Compound & Symmetry & Method & Result \\
\hline
BaCaSn$_2$Te$_4$ & P2/m & PET-OMAD-S (machine-learned potential) & Voigt–Reuss–Hill shear modulus 22.35 GPa; polycrystalline Young's modulus (Hill) 56.73 GPa; ν$_{VRH}$ 0.269; isotropic aggregate V$_P$ 3.553 km/s; isotropic aggregate V$_S$ 1.997 km/s; Debye temperature from elastic constants 203.7 K \\
Sc2CuIn & P4/mmm & PET-MAD-S 1.6 (machine-learned potential) & Voigt–Reuss–Hill shear modulus 39.61 GPa; polycrystalline Young's modulus (Hill) 101.2 GPa; C$_{11}$ 121.0 GPa; C$_{12}$ 44.64 GPa; C$_{13}$ 63.19 GPa; C$_{33}$ 100.4 GPa \\
TiAgSn & P6$_3$/mmc & MACE-MPA-0 (machine-learned potential) & Voigt–Reuss–Hill shear modulus 31.67 GPa; polycrystalline Young's modulus (Hill) 84.94 GPa; ν$_{VRH}$ 0.341; isotropic aggregate V$_P$ 4.071 km/s; isotropic aggregate V$_S$ 2.001 km/s; Debye temperature from elastic constants 249.8 K \\
WNi$_2$ & P6/mmm & PET-OMAD-S (machine-learned potential) & Voigt–Reuss–Hill shear modulus 92.15 GPa; polycrystalline Young's modulus (Hill) 247.5 GPa; C$_{11}$ 424.4 GPa; C$_{12}$ 235.1 GPa; C$_{13}$ 117.9 GPa; C$_{33}$ 575.8 GPa \\
Mg$_3$AlN$_3$ & P4/mmm & SevenNet-0 (machine-learned potential) & Voigt–Reuss–Hill shear modulus 47.63 GPa; polycrystalline Young's modulus (Hill) 125.0 GPa; C$_{11}$ 246.7 GPa; C$_{12}$ 71.61 GPa; C$_{13}$ 32.18 GPa; C$_{33}$ 237.5 GPa \\
V$_3$Pt$_5$ & Amm2 & PET-OMat-S (machine-learned potential) & Voigt–Reuss–Hill shear modulus 102.0 GPa; polycrystalline Young's modulus (Hill) 265.6 GPa; ν$_{VRH}$ 0.302; isotropic aggregate V$_P$ 4.738 km/s; isotropic aggregate V$_S$ 2.523 km/s; Debye temperature from elastic constants 343.2 K \\
Zr2Ti2BiSb & I4mm & PET-OMAD-S (machine-learned potential) & Voigt–Reuss–Hill shear modulus 38.22 GPa; polycrystalline Young's modulus (Hill) 102.6 GPa; C$_{11}$ 135.9 GPa; C$_{12}$ 96.97 GPa; C$_{13}$ 84.76 GPa; C$_{33}$ 169.5 GPa \\
Cs$_2$LiRhF$_6$ & P-3m1 & PET-MAD-S 1.6 (machine-learned potential) & Voigt–Reuss–Hill shear modulus 12.17 GPa; polycrystalline Young's modulus (Hill) 31.73 GPa; C$_{11}$ 47.09 GPa; C$_{12}$ 19.32 GPa; C$_{13}$ 10.38 GPa; C$_{33}$ 69.99 GPa \\
K$_2$CaTiS$_4$ & P2/m & PET-OMat-S (machine-learned potential) & Voigt–Reuss–Hill shear modulus 27.08 GPa; polycrystalline Young's modulus (Hill) 67.17 GPa; ν$_{VRH}$ 0.240; isotropic aggregate V$_P$ 5.577 km/s; isotropic aggregate V$_S$ 3.261 km/s; Debye temperature from elastic constants 373.3 K \\
RbLiTeI$_6$ & P312 & DFT (PBEsol) & Voigt–Reuss–Hill shear modulus 3.65 GPa; polycrystalline Young's modulus (Hill) 9.64 GPa; C$_{11}$ 18.37 GPa; C$_{12}$ 8.12 GPa; C$_{13}$ 7.22 GPa \\
LaRuCuB$_2$ & I-4m2 & PET-OMat-S (machine-learned potential) & Voigt–Reuss–Hill shear modulus 71.17 GPa; polycrystalline Young's modulus (Hill) 178.8 GPa; C$_{11}$ 231.3 GPa; C$_{12}$ 96.83 GPa; C$_{13}$ 77.15 GPa; C$_{33}$ 159.4 GPa \\
Ru3Rh2Pt & P3m1 & SevenNet-l3i5 (machine-learned potential) & Voigt–Reuss–Hill shear modulus 78.32 GPa; polycrystalline Young's modulus (Hill) 214.8 GPa; C$_{11}$ 408.4 GPa; C$_{12}$ 237.2 GPa; C$_{13}$ 194.4 GPa; C$_{33}$ 429.0 GPa \\
CuHg2BS4 & I-4 & r2SCAN meta-GGA & Voigt–Reuss–Hill shear modulus 29.82 GPa; polycrystalline Young's modulus (Hill) 79.66 GPa; C$_{11}$ 113.4 GPa; C$_{12}$ 68.96 GPa; C$_{13}$ 67.46 GPa \\
Mo$_5$Nb$_3$ & P4/mmm & PET-OMAD-S (machine-learned potential) & Voigt–Reuss–Hill shear modulus 76.48 GPa; polycrystalline Young's modulus (Hill) 205.4 GPa; C$_{11}$ 366.8 GPa; C$_{12}$ 144.9 GPa; C$_{13}$ 145.5 GPa; C$_{33}$ 358.9 GPa \\
GaB$_4$As$_5$ & Cm & PET-MAD-S 1.6 (machine-learned potential) & Voigt–Reuss–Hill shear modulus 95.78 GPa; polycrystalline Young's modulus (Hill) 224.9 GPa; ν$_{VRH}$ 0.174; Vickers hardness (empirical model) 14.46 GPa; isotropic aggregate V$_P$ 6.753 km/s; isotropic aggregate V$_S$ 4.243 km/s \\
Zn4CdS5 & I-4m2 & PET-OMAD-S (machine-learned potential) & Voigt–Reuss–Hill shear modulus 29.21 GPa; polycrystalline Young's modulus (Hill) 77.23 GPa; C$_{11}$ 119.3 GPa; C$_{12}$ 35.67 GPa; C$_{13}$ 60.54 GPa; C$_{33}$ 98.37 GPa \\
La$_2$Ga$_2$O$_2$Se$_3$S & Pmc2$_1$ & DFT (PBEsol) & Voigt–Reuss–Hill shear modulus 37.33 GPa; polycrystalline Young's modulus (Hill) 96.30 GPa; largest normal-mode wavenumber at the simulation cell's Brillouin-zone center 657.5 cm⁻¹; E$_{mix}$ (ref. LaGaOS$_2$ and LaGaOSe$_2$, both Pbcm) 7.402 meV atom⁻¹; ν$_{VRH}$ 0.290; isotropic aggregate V$_P$ 4.524 km/s \\
Hg6SSe4Te & P3m1 & DFT (PBEsol) & Voigt–Reuss–Hill shear modulus 13.70 GPa; polycrystalline Young's modulus (Hill) 37.66 GPa; C$_{11}$ 68.88 GPa; C$_{12}$ 43.85 GPa; C$_{13}$ 35.56 GPa; C$_{33}$ 81.74 GPa \\
ScAl$_4$P$_5$ & I-4 & SevenNet-l3i5 (machine-learned potential) & Voigt–Reuss–Hill shear modulus 29.85 GPa; polycrystalline Young's modulus (Hill) 80.00 GPa; C$_{11}$ 114.5 GPa; C$_{12}$ 62.33 GPa; C$_{13}$ 70.97 GPa; C$_{33}$ 112.3 GPa \\
Cd5ZnTeS3Se2 & Cm & Stillinger-Weber (force field) & Voigt–Reuss–Hill shear modulus 32.38 GPa; polycrystalline Young's modulus (Hill) 82.08 GPa; largest normal-mode wavenumber at the simulation cell's Brillouin-zone center 403.2 cm⁻¹; E$_{mix}$ (ref. Cd$_5$ZnS$_4$Se$_2$ and Cd$_5$ZnTe$_4$Se$_2$, both Cm) 27.17 meV atom⁻¹; ν$_{VRH}$ 0.268; isotropic aggregate V$_P$ 4.377 km/s \\
Sc$_3$NiGa$_2$Al$_3$ & P-62m & PET-OMat-S (machine-learned potential) & Voigt–Reuss–Hill shear modulus 68.43 GPa; polycrystalline Young's modulus (Hill) 164.8 GPa; C$_{11}$ 174.5 GPa; C$_{12}$ 42.21 GPa; C$_{13}$ 64.70 GPa; C$_{33}$ 144.3 GPa \\
NbIrSi & F-43m & DFT (PBEsol) & Voigt–Reuss–Hill shear modulus 88.25 GPa; polycrystalline Young's modulus (Hill) 233.6 GPa; C$_{11}$ 309.4 GPa; C$_{12}$ 176.0 GPa; C$_{44}$ 106.5 GPa \\
YAu$_2$ & I4/mmm & PET-OMAD-S (machine-learned potential) & Voigt–Reuss–Hill shear modulus 43.89 GPa; polycrystalline Young's modulus (Hill) 115.9 GPa; C$_{11}$ 134.0 GPa; C$_{12}$ 92.24 GPa; C$_{13}$ 78.00 GPa; C$_{33}$ 213.8 GPa \\
Nb$_4$AsP$_3$ & C2 & PET-OMat-S (machine-learned potential) & Voigt–Reuss–Hill shear modulus 100.2 GPa; polycrystalline Young's modulus (Hill) 253.1 GPa; ν$_{VRH}$ 0.263; isotropic aggregate V$_P$ 6.798 km/s; isotropic aggregate V$_S$ 3.854 km/s; Debye temperature from elastic constants 500.1 K \\